First-principles data

We ran HSE06 hybrid DFT on Ag on Ga's site in wurtzite GaN in P63mc (charge 0, spin 1, about Cs symmetry, nucleus: Ga with 4 N at 1.93 to 1.95 Å, 1.93 Å from the atom with the most spin, mean of 2 alike) (remark: the isotropic part lacks core polarization) and found that its gallium-69 contact hyperfine constant is -35.1 MHz and its Ga-69 dipolar hyperfine constant A_dip (A∥ = A_iso + 2A_dip) is -0.52 MHz.
When Al on Ga's site next to Mg on Ga's site in beta-Ga2O3 in C2/m (charge 0, spin 1/2, on the Ga site with 6 O at a mean 2.00 Å and the Ga site with 6 O at a mean 2.00 Å, about C1 symmetry, nucleus: Ga with 4 O at 1.81 to 1.86 Å, 3.23 Å from the atom with the most spin) is calculated with PBEsol on HSE06 geometries (remark: the isotropic part lacks core polarization), the gallium-69 contact hyperfine constant is -20.2 MHz and the Ga-69 dipolar hyperfine constant A_dip (A∥ = A_iso + 2A_dip) is 0.71 MHz.